First-principles data

Cu2SiSeTe2 (010) surface (#36), film thickness 3.5 Å | BEEF-vdW | VBM depth below vacuum 5.03 eV
BaSbAsO6 (11-20) surface (#149), film thickness 10.3 Å | r2SCAN+rVV10 | VBM depth below vacuum 7.25 eV
Y2CF2, slab cut parallel to the (11-20) plane, film thickness ~7 Å, plane indexed on the ordered lattice, Lu replacing the outermost Y atoms | HSEsol | VBM depth below vacuum 3.72 eV
LiSrP (P-6m2), (11-20) surface, 10.6 Å film | r2SCAN | VBM depth below vacuum 3.16 eV